First-principles data

La3NdO6 in Ia-3 by r²SCAN => ΔHf -3.66 eV per atom
LiFeVO4 in No. 74 by r²SCAN+U => ΔHf -2.15 eV per atom
LaNiGa3 in No. 107 by r²SCAN => ΔHf -0.67 eV per atom
SrLa12Sn2TcO24 in No. 146 by r²SCAN => ΔHf -3.24 eV per atom
Cu2ZnGeTe4 in I-4 by r²SCAN+rVV10 => ΔHf -0.21 eV per atom
Pt8Ge5As3Se8 in No. 1 by r²SCAN => ΔHf -0.55 eV per atom
FeCo3Si8 in No. 221 by r²SCAN => ΔHf -0.32 eV per atom
Hf2O3(OH)2 in No. 14 by r²SCAN => ΔHf -2.84 eV per atom
Mn4BBi2 in No. 140 by r²SCAN => ΔHf 0.00 eV per atom
CaTh(PO4)2 in No. 59 by r²SCAN => ΔHf -3.21 eV per atom
HfSn in No. 198 by r²SCAN => ΔHf -0.29 eV per atom
K2BaSiTe4 in No. 121 by r²SCAN+rVV10 => ΔHf -1.10 eV per atom